DFT results

We ran PBEsol on Ni2RhTe4 (C2/m) and found that its formation enthalpy is -0.30 eV per atom.